Within harmonic transition-state theory on r2SCAN+rVV10//rev-vdW-DF2, H abstraction from N₂H₄* forming NH₂NH* and H* on Ir(111) functionalized with 1.9 acac per nm² (1.61 nm² cell, acac: acetylacetonate) (remark: the same calculation in rev-vdW-DF2 missed its lab check on clean surfaces' barriers) is found to have a log10 of the forward rate constant in s⁻¹ (200 °C) of 6.8, a log10 of the forward rate constant in s⁻¹ (300 °C) of 7.7, a log10 of the forward rate constant in s⁻¹ (400 °C) of 8.3 and a log10 of the backward rate constant in s⁻¹ (300 °C, per site at unit coverages) of 6.1.
Within harmonic transition-state theory on rev-vdW-DF2, Al(CH₃O)(CH₃)* → Al(CH₃)* + CH₃O* on D0₂₃ ZrAl₃(110) (Al-terminated) (remark: this method missed its lab check on barriers) is found to have a log10 of the forward rate constant in s⁻¹ (200 °C) of 6.0, a log10 of the forward rate constant in s⁻¹ (300 °C) of 7.1, a log10 of the forward rate constant in s⁻¹ (400 °C) of 7.8 and a log10 of the backward rate constant in s⁻¹ (300 °C, per site at unit coverages) of 8.2.
the reaction (CH3)2NNH2* → CH3N(CH2)NH2* + H* on Ru(0001) precovered with 5.9 Cl per nm² (1.02 nm² cell) was studied in harmonic transition-state theory on r2SCAN+rVV10//rev-vdW-DF2 (remark: the same calculation in rev-vdW-DF2 missed its lab check on clean surfaces' barriers; may be too fast, as any rise to the separated fragments isn't counted), where its log10 of the forward rate constant in s⁻¹ (200 °C) equals 8.4, its log10 of the forward rate constant in s⁻¹ (300 °C) equals 9.0 and its log10 of the forward rate constant in s⁻¹ (400 °C) equals 9.4.
Within harmonic transition-state theory on optB88-vdW//rev-vdW-DF2, the Langmuir–Hinshelwood step H₂O* + F* → HF* + OH* on the (111) surface of Rh precovered with 11.9 F per nm² (slab area 1.01 × 10⁻¹⁴ cm² per cell) (remark: the same calculation in rev-vdW-DF2 missed its lab check on clean surfaces' barriers; the barrier may be too low, as DFT didn't follow the whole path) is found to have a log10 of the forward rate constant in s⁻¹ (200 °C, per site at unit coverages) of 4.9, a log10 of the forward rate constant in s⁻¹ (300 °C, per site at unit coverages) of 6.3 and a log10 of the forward rate constant in s⁻¹ (400 °C, per site at unit coverages) of 7.3.
Within harmonic transition-state theory on optB88-vdW//rev-vdW-DF2, the reaction Al(CH3CH(CH2)CH3)2* + Ni(tmeda)Cl2* → Al(CH3CH(CH2)CH3)2Cl* + Ni(tmeda)Cl* on Al/Ni-terminated NiAl(110) (tmeda: tetramethylethylenediamine) (remark: the same calculation in rev-vdW-DF2 missed its lab check on barriers; the path may rise further; only an estimate, as no saddle converged; further bonds break past the saddle) is found to have a log10 of the forward rate constant in s⁻¹ (200 °C, per site at unit coverages) of 9.2, a log10 of the forward rate constant in s⁻¹ (300 °C, per site at unit coverages) of 9.6, a log10 of the forward rate constant in s⁻¹ (400 °C, per site at unit coverages) of 10.0 and a log10 of the backward rate constant in s⁻¹ (300 °C, per site at unit coverages) of 1.0.
Within harmonic transition-state theory on rev-vdW-DF2, the ligand-release step Mo((CH₃)₃CN)2(N(CH₃)₂)2_ads → Mo((CH₃)₃CN)2(N(CH₃)₂)_ads + N(CH₃)₂_ads on Zn-precovered Mo(110) (14.3 Zn per nm²) (slab area 1.75 × 10⁻¹⁴ cm² per cell) (remark: this method missed its lab check on clean surfaces' barriers; DFT didn't follow the whole path; may be too fast, as any rise to the separated fragments isn't counted) is found to have a log10 of the forward rate constant in s⁻¹ (200 °C) of 6.3, a log10 of the forward rate constant in s⁻¹ (300 °C) of 7.6, a log10 of the forward rate constant in s⁻¹ (400 °C) of 8.5 and a log10 of the reaction probability per collision from the gas (300 °C) of -5.1.